{"formula": "Y5MgAl3", "sg": "P63/mcm", "xc": "DFT (r2SCAN)", "mean Y Bader volume [Å3]": 19.4, "mean Mg Bader volume [Å3]": 17.7, "mean Al Bader volume [Å3]": 39.0}
{"formula": "C13H15NO4Zn", "sg": "P-1", "xc": "r2SCAN+rVV10", "hole effective mass along the c axis [m_e]": 2.1, "hole effective mass along a direction 18° from [1−10] [m_e]": 20}
{"formula": "orthorhombic molybdenum hexafluoride", "xc": "r2SCAN+rVV10", "mean Mo Bader volume [Å3]": 7.8, "mean F Bader volume [Å3]": 14.3}
{"formula": "Mn-Ir-Al compound MnIr5Al6", "sg": "Cmmm", "xc": "DFT (r2SCAN)", "Mn 3d partial density of states at the Fermi level per eV per Mn atom": 0.77, "Ir 5d partial density of states at the Fermi level per eV per Ir atom": 0.16, "Al 3p partial density of states at the Fermi level per eV per Al atom": 0.064}
{"formula": "CaBi(BF4)F6", "sg": "P21/c", "xc": "DFT (r2SCAN)", "formation enthalpy [eV atom⁻¹]": -2.9}
{"formula": "Zr6RhAl2", "sg": "P-62m", "xc": "DFT (r2SCAN)", "volume [Å³/atom]": 21}
{"formula": "Ti-Ag-Zn compound TiAgZn", "sg": "P4/nmm", "xc": "DFT (r2SCAN)", "Im ε_inter at ħω = 3 eV": 13, "Im ε_inter at ħω = 5 eV": 6.2}
{"formula": "Ta-Ir compound Ta7Ir6", "sg": "R-3m", "xc": "DFT (r2SCAN)", "formation enthalpy [eV atom⁻¹]": -0.6}
{"formula": "lanthanum americium oxide La3AmO7", "sg": "Cmcm", "xc": "DFT (r2SCAN)", "saturation magnetization [T]": 0.26}
{"formula": "Pt7InGe2Bi2", "sg": "I4/mmm", "xc": "DFT (r2SCAN)", "ħω_p (intraband, unscreened) [eV]": 4.68, "smallest principal Drude plasma energy ħω_p [eV]": 3.17, "−Re(ε)/Im(ε) at a wavelength of 633 nm": 0.10, "opaque-surface solar absorptance α_sol [%]": 34, "daylight transmittance of a 10 nm film [%]": 18, "spectral width of the hyperbolic regime [eV]": 0.00}
{"formula": "ScHfGe", "sg": "P4/nmm", "xc": "DFT (r2SCAN)", "ρλ along the worst axis [×10⁻¹⁶ Ω m²]": 56.1}
{"formula": "Sc-Ru-Al compound ScRu2Al2", "sg": "P4/mbm", "xc": "DFT (r2SCAN)", "mean Sc Bader volume [Å3]": 10.9, "mean Ru Bader volume [Å3]": 25.4, "mean Al Bader volume [Å3]": 7.0}
{"formula": "Fr2Te", "sg": "Fm-3m", "xc": "r2SCAN+rVV10", "modulus of rigidity [GPa]": 3.5, "modulus of elasticity [GPa]": 9.6, "Poisson's ratio σ": 0.36, "density ρ [g cm⁻³]": 5.23, "bulk modulus of elasticity [GPa]": 11.7, "universal elastic anisotropy (AU)": 0.05}
{"formula": "BaMg2Rh", "sg": "Cmcm", "xc": "DFT (r2SCAN)", "K0 [GPa]": 35}
{"formula": "CuFeO(PO4)", "sg": "Pnma", "xc": "r2SCAN+U shifted to the HSE06 gap", "photon energy at which the direct absorption coefficient reaches 1 μm⁻¹ [eV]": 3.77, "calculated optical absorption onset relative to Eg [eV]": 0.35, "photon energy at which the direct absorption coefficient reaches 10 μm⁻¹ [eV]": 4.41, "absorption coefficient at 589 nm from direct transitions [per μm]": 0.00, "photovoltaic efficiency limit of a 0.5 μm film from direct optical transitions [%]": 0.5}
{"formula": "cubic lutetia", "xc": "DFT (r2SCAN)", "number of electrons in occupied 5d states per Lu atom": 1.2, "lutetium 5d band centre (filled states only, valence band top at zero) [eV]": -2.62, "number of electrons in occupied 4f states per Lu atom": 14, "lutetium 4f band centre (filled states only, valence band top at zero) [eV]": -1.64, "number of electrons in occupied 2p states per O atom": 4.9, "oxygen 2p band centre (filled states only, valence band top at zero) [eV]": -2.09}